Crystal & Symmetry & Method & Result \\
\hline
Mn$_{5}$Fe$_{2}$H$_{12}$ & R3 & r2SCAN & compression modulus 61 GPa \\
TiV2O4 & Fd-3m & r2SCAN+U & theoretical Kane parameter E$_{p}$ for the transition across the lowest direct bandgap 0.01 eV; theoretical energy of the absorption threshold above the fundamental gap 0.12 eV; birefringence (λ = 589 nm) 0.686; refractive index at 589 nm 3.42 \\